Calculated properties

an O vacancy near the interface of orthorhombic Hf0.5Zr0.5O2(100) on amorphous Al2O3, 2.9 Å into the amorphous Al2O3 from interface 2, at a site bonded to 3 Al by hybrid DFT (HSE06) (remark: one site in one model; a metastable level; this method missed its lab check) -> ε(+1/0) above the valence band of orthorhombic-phase Hf$_{0.5}$Zr$_{0.5}$O$_2$ 3.90 eV, ε(+1/0) below the CBM of orthorhombic Hf$_{0.5}$Zr$_{0.5}$O$_2$ 1.67 eV, defect level (+1/0) above E$_V$ of a-Al$_2$O$_3$ 3.53 eV, trap depth below the conduction band of amorphous Al$_2$O$_3$, +1/0 transition 1.91 eV
an O vacancy with added S near the interface of orthorhombic Hf0.5Zr0.5O2(100) on amorphous SiO2, 0.7 Å into the orthorhombic Hf0.5Zr0.5O2 from interface 1 by DFT (r2SCAN) (remark: one site in one model; the same calculation in HSE06 missed its lab check) -> ε(+2/0) above the valence band of orthorhombic-phase Hf$_{0.5}$Zr$_{0.5}$O$_2$ 1.68 eV